{"formula": "YAuIn", "sg": "P6̄2m", "xc": "DFT-HSE06", "density of states within about 0.2 eV of the Fermi level [states/eV per atom]": 0.283}